Calculations on the loss of one CH<sub>3</sub>CH(CH<sub>2</sub>)CH<sub>3</sub> ligand from Ta(CH<sub>3</sub>CH(CH<sub>2</sub>)CH<sub>3</sub>)I4* to form TaI<sub>4</sub>* and CH<sub>3</sub>CH(CH<sub>2</sub>)CH<sub>3</sub>* on aluminum-terminated Al<sub>3</sub>Ta(110) with rev-vdW-DF2 yield a breaking Ta-C bond distance at the TS of 3.27 Å, an imaginary frequency of the transition state (magnitude, rigid slab) of 46 cm⁻¹, a net Bader charge of the adsorbate at the transition state of -2.19 e and a change in forward activation energy on including zero-point energy of -0.01 eV. With rev-vdW-DF2, we obtain for Ta(CH<sub>3</sub>)Cl* decomposition to TaCl* and CH<sub>3</sub>* over the N-terminated (10-11) facet of epsilon-TaN a breaking Ta-C bond distance at the TS of 3.04 Å, an imaginary frequency of the transition state (magnitude, rigid slab) of 61 cm⁻¹, a net Bader charge of the adsorbate at the transition state of 0.21 e and a change in forward activation energy on including zero-point energy of -0.07 eV.